First-principles data

compound; case; theory; remark; result
bare Ni(111); ordered monolayer of the amine C8H19N (R-NH2 → RNH2*, R = octyl); rev-vdW-DF2; "not checked against measurements; a small difference, which magnifies errors; at one density or more, not every molecule is bonded to the surface"; reaction energy ΔE_r per molecule inserted into the monolayer (from 4.81 to 5.50 molecules/nm², negative if downhill) -0.9 eV
unpassivated (110) face of rutile-structured TiO2; ordered monolayer of the phosphonic acid C12H11O3P (R-PO(OH)2 → RPO3H* + H*, R = biphenyl-4-yl, H* on a surface anion); BEEF-vdW on rev-vdW-DF2 geometries; "not checked against measurements; sensitive to the slab's thickness; a small difference, which magnifies errors; at one density or more, not every molecule is bonded to the surface; at one density or more, protons moved, so the layer isn't quite the equation's product"; reaction energy ΔE_r per molecule inserted into the monolayer (from 3.49 to 5.23 molecules/nm², negative if downhill) 0.7 eV
clean wz-ZnO(10-10) surface; ordered monolayer of the thiol C2H6S (R-SH → RS* + H*, R = ethyl, H* on a surface anion); r²SCAN+rVV10 on rev-vdW-DF2 geometries; "not checked against measurements; a small difference, which magnifies errors"; "reaction energy ΔE_r per molecule inserted into the monolayer (from 2.98 to 3.98 molecules/nm², negative if downhill) -1.9 eV; reaction energy ΔE_r per molecule inserted into the monolayer (from 3.98 to 4.47 molecules/nm², negative if downhill) -1.6 eV"
bare Ta(110); ordered monolayer of the phosphonic acid C2H7O3P (R-PO(OH)2 → RPO3H* + ½ H2, R = ethyl); optB88-vdW on rev-vdW-DF2 geometries; "not checked against measurements; a small difference, which magnifies errors"; "reaction energy ΔE_r per molecule inserted into the monolayer (from 3.72 to 4.35 molecules/nm², negative if downhill) -3.9 eV; reaction energy ΔE_r per molecule inserted into the monolayer (from 4.35 to 5.21 molecules/nm², negative if downhill) -2.4 eV"
bare Pt(111) surface; ordered monolayer of the phosphonic acid C12H11O3P (R-PO(OH)2 → RPO3H* + ½ H2, R = biphenyl-4-yl); r²SCAN+rVV10 on rev-vdW-DF2 geometries; "not checked against measurements; a small difference, which magnifies errors; at one density or more, includes a rearrangement of the surface"; reaction energy ΔE_r per molecule inserted into the monolayer (from 4.28 to 5.00 molecules/nm², negative if downhill) -1.6 eV